Q: What does DFT-PBEsol give for matlockite-type ClFSr in No. 129 (remark: without LO-TO splitting)?
A: The highest Γ-point phonon frequency is 309 cm⁻¹.